Computed values

crystal & symmetry & functional & calculated E$_{gap}$ [eV] \\
\hline
MgCd$_{2}$Sb$_{2}$ & P$\bar{3}$m1 & sX-LDA & 0.00 \\